First-principles data

formula & space group & system & theory & γ_surf [J/m²] \\
\hline
SrGaH5 & Pnma & (101) surface, ending in half a plane of H over 2 H, GaH, half a plane of H and Ga & r2SCAN & 0.22 \\
Sc4In2O & I4/mmm & (103) surface, ending in half a plane of ScO over In & r2SCAN & 1.40 \\